crystal & space group & system & theory & remark & top optical phonon [cm⁻¹] \\
\hline
WMnNiAl & F4̄3m, cubic & +1.5% shear strain between [001] and [110] & PET-OMat-S (machine-learned potential) & without LO-TO splitting & 327 \\
Cu2SiSTeSe & P21 & - & DFT-PBEsol & without LO-TO splitting & 424 \\